Simulation summary

| Compound | System | Functional | Remark | log10 of the net rate per site in s⁻¹ at 150 °C, ignoring competing reactions | log10 of the net rate per site in s⁻¹ at 250 °C, ignoring competing reactions | log10 of the net rate per site in s⁻¹ at 350 °C, ignoring competing reactions |
|---|---|---|---|---|---|---|
| methyl-functionalized amorphous SiO2 (model of SiOCH) with 2.8 Si-CH3/nm² and 1.4 OH/nm² | reaction [C2H3O2]* + Ru(cymene)(chd) → [C2H3O2]Ru(cymene)* + chd (Ru(cymene)(chd) = (1,3-cyclohexadiene)(p-cymene)ruthenium) at a full inhibitor layer of acetic acid (bound by AcOH + OH* → C2H3O2* + H2O; 0.7 per nm²), 1.45 nm² cell, gas at 10 Pa | transition-state theory on optB88-vdW//r2SCAN+rVV10 | not checked against measurements; from a constrained structure, not a true saddle; one patch of a glass that a learned potential made; the constraint may raise the top; the slab may have a lower form; the true top may be higher; with estimated vibrations | -28.2 | -23.4 | -20.2 |